Simulation summary

compound & symmetry & case & method & isotropic ¹⁴N hyperfine coupling a [MHz] & axial ¹⁴N hyperfine coupling b (A∥ = a + 2b) [MHz] & quadrupole coupling eQVzz/h of ¹⁴N [MHz] & field-gradient asymmetry η & net spin on the atom (in its Voronoi cell) [electrons] & net s spin on the atom (in its PAW sphere) [electrons] \\
\hline
wurtzite aluminium nitride & P6$_{3}$mc & Mn-on-Al substitution, charge +1, spin 3/2, about Cs symmetry, nucleus: N with 1 Mn at 1.87 Å and 3 Al at 1.93 to 1.95 Å, 1.87 Å from the atom with the most spin, mean of 2 alike & HSE06 & -3.38 & -2.57 & 2.22 & 0.20 & -0.085 & -0.005 \\